Simulation summary

compound	space group	method	remark	energy of mixing from Bi4Se3O4 and As4Se3O4 in the Amm2 structure [meV/atom]
Bi3AsSe3O4	Amm2	SCAN+rVV10	doubtful: it includes the strain energy of another functional's geometry	-16.00